DFT results

| compound | space group | case | method | remark | result |
|---|---|---|---|---|---|
| HfZrO$_{4}$ (HZO) | Cmmm | bismuth incorporated on the hafnium sublattice ($\mathrm{Bi_{Hf}}$) | r2SCAN with HSE06 band edges | this method missed its lab check | max. stable charge state q 1 e; minimum stable charge q$_{min}$ -1 e |
| interstitial O in a stack of orthorhombic Hf0.5Zr0.5O2 between W(001) electrodes with 6.0 more O per nm² | - | distance to the outermost electrode plane 1.9 Å, interface 1, sheet density 7.5×10¹³ cm⁻² | r²SCAN | one site in one model; the defect moves or rebonds away from this site | Bader electron transfer from the defect to the electrode -1.02; shortest interatomic distance from the O atom to a bonded neighbor, Zr 2.04 angstrom; Bader charge of the O atom -1.28 e |
| SiMe3(NHSiMe3) adsorbed on α-cristobalite SiO2(101) with 4.9 single silanols per nm² | - | coverage 0.61 per nm², intact | r2SCAN+rVV10 | - | Q$_{Bader}$(adsorbate), net 0.08 e; change in vacuum level on adsorption -0.47 eV |
| gas-phase bond cleavage in TeHF⁻ yielding TeF + H⁻ | - | - | ωB97M-V//ωB97X-D3(BJ) | not checked against measurements | reaction energy for dissociation at 0 K 3.01 eV |